Simulation summary

In experiments on LiNbO3 (R3c), the band gap is 4.19 eV (ultraviolet reflectivity). With LDA, we obtain for paraelectric LiNbO3 (R-3c) a calculated band gap of 2.50 eV.

Calculations on Si3Ge3N8 (R3) with HSE06 yield a calculated band gap of 4.52 eV.